According to r2SCAN, K2BaPtO4 (space group I-4m2) (-1% biaxial strain in the (001) plane) has an atomic volume of 17.1 A^3/atom.